Task: estimate the r²SCAN result for Li2Fe5O8 (C2/m).
Answer: volume 10 Å³ per atom

Task: estimate the r²SCAN result for Mn3Na2CsAs3 (P4/nmm).
Answer: volume 24 Å³ per atom

Task: estimate the r²SCAN result for IrCa2TlO6 (C2/m).
Answer: volume 13 Å³ per atom

Q: What does GGA-PBE give for Ni2SrGe2 (I4/mmm)?
A: The volume is 18 Å³ per atom.

Q: What does r2SCAN+U give for Cr2Li3O5 (C2)?
A: The volume is 8 Å³ per atom.

Task: estimate the r²SCAN result for Zn2PtY (Pmmn).
Answer: volume 18 Å³ per atom

Q: What does r²SCAN give for TiZr2NS2 (P6_3/mmc)?
A: The volume is 15 Å³ per atom.

Task: estimate the r²SCAN result for YKP2O6 (P6_3/mmc).
Answer: volume 16 Å³ per atom